Simulation summary

Calculations on perovskite SrZrO3 ((111) film at 0% biaxial strain, space group Pnma, pseudocubic axes a ≤ b ≤ c) with PBEsol on r2SCAN+rVV10 geometries (remark: not checked against measurements) yield a mean Born dynamical charge of strontium in the a direction of 2.45 e, an average Z*$_{bb}$(Sr) of 2.51 e, an average Born effective charge of Sr along the c axis of 2.51 e, a mean Born dynamical charge of zirconium in the a direction of 5.95 e, an average Z*$_{bb}$(Zr) of 5.93 e and an average Born effective charge of Zr along the c axis of 5.93 e.

Calculations on perovskite SrTiO3 with 1 Al for Ti and 1 F for O in 8 formula units (lowest arrangement found, stress-free, space group P1, pseudocubic axes a ≤ b ≤ c) with PBEsol on r2SCAN+rVV10 geometries (remark: not checked against measurements; its symmetry isn't settled) yield a mean Born dynamical charge of strontium in the a direction of 2.52 e, an average Z*$_{bb}$(Sr) of 2.52 e, an average Born effective charge of Sr along the c axis of 2.62 e, a mean Born dynamical charge of titanium in the a direction of 6.92 e, an average Z*$_{bb}$(Ti) of 6.92 e and an average Born effective charge of Ti along the c axis of 6.57 e.